Calculated properties

r2SCAN+rVV10//rev-vdW-DF2 run on CH₃O(ads) → HCHO(ads) + H(ads) on Al-terminated RuAl(100) (remark: the same calculation in rev-vdW-DF2 missed its lab check; a structure isn't fully relaxed) finished: E_TS − E_IS, with the adsorbed reactant as initial state = 1.57 eV
HISS run on molecule of O₂ occupying an interstice of the amorphous Ga₂O₃ network (remark: a learned potential made the glass; not checked against measurements, and a related check on crystals missed) finished: standard deviation over sites beside voids of the effective correlation energy U = 0.62 eV